D019 InTi3 was studied in r2SCAN, where its density of electronic states g(E) within roughly 0.2 eV on either side of the Fermi level equals 0.866 states/eV per atom.
RhGe (Pnma) (+1.5% shear strain between [010] and [001]) was studied in optB86b-vdW, where its density of electronic states g(E) within roughly 0.2 eV on either side of the Fermi level equals 0.485 states/eV per atom, its strain energy equals 0.772 meV per atom and its τ equals 1.079 GPa.
Within r²SCAN+rVV10, V2CuSi2 (P4/mbm) is found to have a density of electronic states g(E) within roughly 0.2 eV on either side of the Fermi level of 1.029 states/eV per atom.
Within r²SCAN+SOC, Ti3Te (Pm-3n) is found to have a density of electronic states g(E) within roughly 0.2 eV on either side of the Fermi level of 1.438 states/eV per atom.
Ag3Nb (P4/nmm) (-0.5% uniaxial strain parallel to [001]) was studied in LDA, where its density of electronic states g(E) within roughly 0.2 eV on either side of the Fermi level equals 0.425 states/eV per atom, its strain energy equals 0.153 meV per atom and its tension-positive uniaxial stress equals -0.636 GPa.
Within r2SCAN, Al6ScMg (P4/mmm) (biaxial ε_∥ = -1%, (001) plane) is found to have a density of electronic states g(E) within roughly 0.2 eV on either side of the Fermi level of 0.339 states/eV per atom, a strain energy of 2.077 meV per atom and an average of the two in-plane principal stresses (tension taken as positive) of -1.991 GPa.
Within r2SCAN, NiB4 (R-3m) (biaxial ε_∥ = +1.6%, (0001) plane) is found to have a density of electronic states g(E) within roughly 0.2 eV on either side of the Fermi level of 0.167 states/eV per atom, a strain energy of 4.886 meV per atom and an average of the two in-plane principal stresses (tension taken as positive) of 6.571 GPa.
Zn2Co3B2 (Cmmm) (in the unit cell of Co3Al2B2) was studied in HSE06 (remark: doubtful: the cell isn't fully relaxed), where its density of electronic states g(E) within roughly 0.2 eV on either side of the Fermi level equals 0.145 states/eV per atom, its spin polarisation in the vicinity of the Fermi level equals 24.65 % and its max. atomic spin moment m_s equals 1.790 μB.
FeB-type MnB was studied in vdW-DF-cx, where its density of electronic states g(E) within roughly 0.2 eV on either side of the Fermi level equals 0.624 states/eV per atom, its spin polarisation in the vicinity of the Fermi level equals 31.27 % and its max. atomic spin moment m_s equals 1.794 μB.
FeV3Nb2 (R-3m) (biaxial ε_∥ = +1.6%, (0001) plane) was studied in revTPSS, where its density of electronic states g(E) within roughly 0.2 eV on either side of the Fermi level equals 0.906 states/eV per atom.
Within HSE06, Pt3S3TeSe2 (Cm) (-0.8% biaxial strain in the (001) plane) is found to have a density of electronic states g(E) within roughly 0.2 eV on either side of the Fermi level of 0.091 states/eV per atom.
ZrN (P63/mmc) was studied in PBEsol (remark: doubtful: the k-mesh, or the interpolation on it, may be too coarse), where its density of electronic states g(E) within roughly 0.2 eV on either side of the Fermi level equals 0.268 states/eV per atom and its average electron speed at the Fermi level equals 4.962 10⁵ m/s.
VNi7 (P-6m2) was studied in mBEEF, where its density of electronic states g(E) within roughly 0.2 eV on either side of the Fermi level equals 1.460 states/eV per atom.
Within HSE12s, MoPt3 (Pm-3m) is found to have a density of electronic states g(E) within roughly 0.2 eV on either side of the Fermi level of 0.535 states/eV per atom, a spin polarisation in the vicinity of the Fermi level of 67.70 %, a shear modulus (VRH average) of 106.8 GPa, an isotropic Young's modulus in the Voigt–Reuss–Hill (VRH) scheme of 283.1 GPa, a single-crystal elastic constant C11 of 357.8 GPa and a single-crystal elastic constant C12 of 225.2 GPa.
Within PBEsol, AgNbSi2 (P4/nmm) is found to have a density of electronic states g(E) within roughly 0.2 eV on either side of the Fermi level of 0.237 states/eV per atom, a shear modulus (VRH average) of 85.94 GPa, an isotropic Young's modulus in the Voigt–Reuss–Hill (VRH) scheme of 219.1 GPa, a single-crystal elastic constant C11 of 268.5 GPa, a single-crystal elastic constant C12 of 162.4 GPa and a single-crystal elastic constant C13 of 94.17 GPa.
Al5IrFe4 (P4/mmm) was studied in PBEsol+SOC, where its density of electronic states g(E) within roughly 0.2 eV on either side of the Fermi level equals 0.870 states/eV per atom, its max. atomic spin moment m_s equals 0.765 μB and its magnitude of the largest atomic orbital magnetic moment equals 0.052 μB.
Al3Au2PtZr2Hf (Amm2) (biaxial ε_∥ = -3%, (001) plane) was studied in r2SCAN, where its density of electronic states g(E) within roughly 0.2 eV on either side of the Fermi level equals 0.322 states/eV per atom, its strain energy equals 28.32 meV per atom and its average of the two in-plane principal stresses (tension taken as positive) equals -8.395 GPa.
Within vdW-DF, Mg2CdHf (P4/mmm) is found to have a density of electronic states g(E) within roughly 0.2 eV on either side of the Fermi level of 0.780 states/eV per atom and an average electron speed at the Fermi level of 4.078 10⁵ m/s.
Within PBEsol, hexagonal Cr2N (+2% uniaxial strain parallel to [1-100]) is found to have a density of electronic states g(E) within roughly 0.2 eV on either side of the Fermi level of 1.015 states/eV per atom, a strain energy of 3.879 meV per atom and a tension-positive uniaxial stress of 7.056 GPa.
Mn4TiSc (P4/mmm) was studied in SOGGA, where its density of electronic states g(E) within roughly 0.2 eV on either side of the Fermi level equals 1.014 states/eV per atom, its spin polarisation in the vicinity of the Fermi level equals 15.93 % and its max. atomic spin moment m_s equals 0.988 μB.
Within mTASK, L12 Pt3Co (biaxial ε_∥ = +2%, (110) plane) is found to have a density of electronic states g(E) within roughly 0.2 eV on either side of the Fermi level of 0.704 states/eV per atom, an average electron speed at the Fermi level of 4.571 10⁵ m/s, a spin polarisation in the vicinity of the Fermi level of -10.16 % and a max. atomic spin moment m_s of 2.428 μB. Experimentally, unstrained Pt3Co (Cu3Au type, Pm-3m) has an ordered moment of 1.64 μB (for Co, atomically ordered).
Within PBEsol, Pt6TiNb (P4/mmm) is found to have a density of electronic states g(E) within roughly 0.2 eV on either side of the Fermi level of 1.108 states/eV per atom.
Al4NP2Sb (Pm) was studied in r2SCAN, where its density of electronic states g(E) within roughly 0.2 eV on either side of the Fermi level equals 0.125 states/eV per atom.
Within optB88-vdW+SOC, C15 Pt2Pu is found to have a density of electronic states g(E) within roughly 0.2 eV on either side of the Fermi level of 2.273 states/eV per atom, a max. atomic spin moment m_s of 4.696 μB and a magnitude of the largest atomic orbital magnetic moment of 2.552 μB.